formula & space group & method & mean Bader charge (Ca) [e] & mean Bader charge (Rh) [e] & mean Bader charge (Ir) [e] & mean Bader charge (N) [e] \\
\hline
Ca$_{2}$RhIrN$_{2}$ & Pmmm, No. 47 & DFT (r2SCAN) & 1.47 & -0.10 & -0.16 & -1.34 \\